Computed values

the reaction MoCp2Cl2* → MoCpCl2* + (Cp)* on Mo(110) precovered with 14.3 Zn per nm² (1.75 nm² cell) was studied in RPBE//rev-vdW-DF2 (remark: the path may rise further; only an estimate, as no saddle converged), where its activation barrier from the adsorbed reactant equals 1.76 eV and its energy of the transition state relative to the gas-phase reactant equals 1.74 eV. the reaction SiF2CH3* → SiFCH3* + F* on Co/Si-terminated CoSi2(110) was studied in rev-vdW-DF2 (remark: this method missed its lab check), where its activation barrier from the adsorbed reactant equals 0.43 eV. the surface reaction Al(Me-amd)Cl2(ads) → Al(Me-amd)Cl(ads) + Cl(ads) on RuAl(110) with Al/Ru termination (Me-amd: N,N'-dimethylacetamidinate) was studied in RPBE//rev-vdW-DF2, where its activation barrier from the adsorbed reactant equals 0.13 eV and its energy of the transition state relative to the gas-phase reactant equals -0.01 eV. Within optB88-vdW//rev-vdW-DF2, the reaction RuO(cymene)* → Ru(cymene)* + O* on Ru(10-11) (cymene: p-cymene) (remark: the same calculation in rev-vdW-DF2 missed its lab check; an adsorbate's ring lies on the surface, and has nearly left its metal) is found to have an activation barrier from the adsorbed reactant of 0.37 eV. Within r2SCAN+rVV10//rev-vdW-DF2, Ta(NH2)Br5* → TaBr5* + NH2* on the N-terminated ε-TaN(10-11) surface (remark: the same calculation in rev-vdW-DF2 missed its lab check; the path may rise further; only an estimate, as no saddle converged; a reactant or product has no intact minimum; further bonds break past the saddle) is found to have an activation barrier from the adsorbed reactant of 0.59 eV. Within optB88-vdW//rev-vdW-DF2, the decomposition of SiH3Cl* to SiH2Cl* + H* over silicon-terminated NiSi2(111) with preadsorbed chlorine (9.5 atoms/nm²) (1.15 nm² cell) (remark: the same calculation in rev-vdW-DF2 missed its lab check on clean surfaces' barriers; the surface itself rearranges; the layer rearranges into a higher form than its reference, and a lower one may exist) is found to have an activation barrier from the adsorbed reactant of 1.90 eV, a reverse activation barrier from the separately adsorbed products of 1.20 eV and an energy of the transition state relative to the gas-phase reactant of 1.56 eV. breakdown of Al(CH3)3F already adsorbed on platinum (111) into Al(CH3)2F* and CH3* was studied in r2SCAN+rVV10//rev-vdW-DF2 (remark: the same calculation in rev-vdW-DF2 missed its lab check; a bond is so stretched that an adsorbate may be little more than its pieces), where its activation barrier from the adsorbed reactant equals 0.16 eV. Ir(acac)3* → Ir(acac)2* + acac* on Al-precovered Ir(111) (11.2 Al/nm²) (1.61 nm² cell, acac: acetylacetonate) was studied in RPBE//rev-vdW-DF2 (remark: the surface itself rearranges; the layer rearranges into a higher form than its reference, and a lower one may exist; the search may have missed a lower arrangement of the layer; DFT didn't follow the whole path; the reactant is unbound in this method, so this means little), where its activation barrier from the adsorbed reactant equals 0.33 eV. the elementary step cyclo[C(CH2CH3)CH2CH2CH2CH]_ads → cyclo[C(CH2CH3)CH2CH2CHCH]_ads + H_ads at the Al-terminated Ni2Al3(10-11) surface was studied in RPBE//rev-vdW-DF2, where its activation barrier from the adsorbed reactant equals 1.02 eV and its energy of the transition state relative to the gas-phase reactant equals 0.63 eV. the elementary step N(CH3)2* + * → CH3NCH2* + H* on NiAl(100) with Al termination was studied in r2SCAN+rVV10//rev-vdW-DF2 (remark: the same calculation in rev-vdW-DF2 missed its lab check; the barrier may be too low, as DFT didn't follow the whole path), where its activation barrier from the adsorbed reactant equals 0.90 eV. the reaction Rh(cod)(Cp)* → Rh(Cp)* + cod* on Rh(211) precovered with 11.2 H per nm² (1.78 nm² cell, cod: 1,5-cyclooctadiene) was studied in rev-vdW-DF2 (remark: this method missed its lab check on clean surfaces' barriers; an adsorbate's ring lies on the surface, and has nearly left its metal; DFT didn't follow the whole path), where its activation barrier from the adsorbed reactant equals 1.79 eV. Within rev-vdW-DF2, the MoOCl4* → MoCl4* + O* step on Si-terminated Mo3Si(110) at a CH3 precoverage of 5.9 nm⁻² (1.35 nm² cell) (remark: this method missed its lab check on clean surfaces' barriers; the layer rearranges into a higher form than its reference, and a lower one may exist) is found to have an activation barrier from the adsorbed reactant of 0.66 eV, an energy of the transition state relative to the gas-phase reactant of -1.68 eV and an energy of the transition state less that on the clean surface, both relative to the gas of 1.33 eV. Within rev-vdW-DF2, the elementary step CH3CHCH2* → CH2CHCH2* + H* at the N/Ti-terminated (100) surface of TiN (remark: this method missed its lab check) is found to have an activation barrier from the adsorbed reactant of 1.10 eV and an energy of the transition state relative to the gas-phase reactant of 0.57 eV. dissociation of adsorbed CCHCHCHCHC into 2 adsorbed CHCHC on the Si-terminated Mo5Si3(110) surface was studied in rev-vdW-DF2 (remark: this method missed its lab check), where its activation barrier from the adsorbed reactant equals 1.54 eV. the reaction Mo((CH3)3CN)2(N(CH3)2)2(NH3)* → Mo((CH3)3CN)2(N(CH3)2)2(NH2)* + H* on Mo/N-terminated β-Mo2N(001) was studied in optB88-vdW//rev-vdW-DF2 (remark: the same calculation in rev-vdW-DF2 missed its lab check; the program warned about an electronic state; a much lower path may exist), where its activation barrier from the adsorbed reactant equals 2.43 eV. the reaction Pt(CH3)2(Cp)* → Pt(CH3)2* + (Cp)* on Si-terminated PtSi(011) (axes b < a < c) was studied in RPBE//rev-vdW-DF2 (remark: the barrier may be too low, as DFT didn't follow the whole path), where its activation barrier from the adsorbed reactant equals 0.26 eV. the reaction Hf(CH3)(Cp)* → Hf(Cp)* + CH3* on Hf/N-terminated HfN(100) was studied in optB88-vdW//rev-vdW-DF2 (remark: the same calculation in rev-vdW-DF2 missed its lab check), where its activation barrier from the adsorbed reactant equals 1.21 eV. Within optB88-vdW//rev-vdW-DF2, dissociation of adsorbed SiCl3OH into adsorbed SiCl3 and OH on the Si-terminated (112) surface of tetragonal WSi2 carrying 12.9 O atoms per nm² (1.24 nm² cell) (remark: the same calculation in rev-vdW-DF2 missed its lab check on clean surfaces' barriers; the surface itself rearranges; it may split as it lands; may include a further rebuilding of the surface; only an estimate, as no saddle converged) is found to have an activation barrier from the adsorbed reactant of 1.73 eV. Within RPBE//rev-vdW-DF2, the SiFCH3* fragmentation step giving CH3* + SiF* on a Ti5Si3(0001) slab with an Si/Ti mixed termination (remark: the program warned about an electronic state) is found to have an activation barrier from the adsorbed reactant of 1.49 eV. the reaction Zr(C2H5)CpCl2* → Zr(C2H4)CpCl2* + H* on Al-terminated D023-ZrAl3(110) was studied in r2SCAN+rVV10//rev-vdW-DF2 (remark: the same calculation in rev-vdW-DF2 missed its lab check; a bond is so stretched that an adsorbate may be little more than its pieces; the barrier may be too low, as DFT didn't follow the whole path; the barrier may be far too high, as the path may not begin at the reactant's lowest pose), where its activation barrier from the adsorbed reactant equals 1.08 eV. the reaction MoH2Cp2* → MoH2(Cp)* + (Cp)* on Si-terminated tetragonal MoSi2(112) precovered with 4.8 CH3 per nm² (1.65 nm² cell) was studied in RPBE//rev-vdW-DF2 (remark: the surface itself rearranges; the layer rearranges into a higher form than its reference, and a lower one may exist; DFT didn't follow the whole path; the reactant is unbound in this method, so this means little), where its activation barrier from the adsorbed reactant equals 4.39 eV. the surface reaction SiHF2(a) → SiHF(a) + F(a) on the Si termination of HfSi(210) (unit cell axes b < c < a) was studied in RPBE//rev-vdW-DF2, where its activation barrier from the adsorbed reactant equals 0.30 eV. Within optB88-vdW//rev-vdW-DF2, the reaction Si2Cl6* → SiCl2SiCl3* + Cl* on Si/Ti-terminated C54-TiSi2(131) (axes a < b < c) (remark: the same calculation in rev-vdW-DF2 missed its lab check; the saddle is mainly another motion than the bond's breaking) is found to have an activation barrier from the adsorbed reactant of 0.12 eV and an energy of the transition state relative to the gas-phase reactant of -1.18 eV. the reaction Al(Cp)* → Al* + (Cp)* on Al/Cu-terminated θ-CuAl2(101) was studied in RPBE//rev-vdW-DF2, where its activation barrier from the adsorbed reactant equals 0.70 eV and its energy of the transition state relative to the gas-phase reactant equals -0.43 eV. Within RPBE//rev-vdW-DF2, CCHCHCC* → CHCHC* + C2* on the Al/Cu-terminated η2-CuAl(001) surface, indexed with b < c < a is found to have an activation barrier from the adsorbed reactant of 2.07 eV.